First-principles data

rev-vdW-DF2 predicts that P2 adsorbed on Mo(110) (remark: some starts fell apart, so it may be short-lived) has a d(P_ads–Mo_surf), shortest of 2.42 Å and a d_P–P of the adsorbed species of 2.25 Å.
vdW-DF2 gives clean beta-phase Mo2N(001) substrate after PH3 adsorption (undissociated, 0.69 molecules/nm²) (remark: the surface is metastable, as it has a lower form; at best metastable, as a reacted form is lower in r2SCAN+rVV10) a length of the shortest adsorbate-to-surface P-Mo bond of 2.58 Å.
rev-vdW-DF2 gives PH2 adsorbed on Si-terminated Mo3Si(110) a d(P_ads–Mo_surf), shortest of 2.51 Å, a d(P_ads–Si_surf), shortest of 2.71 Å and a P-H bond length of the adsorbed species of 1.44 Å.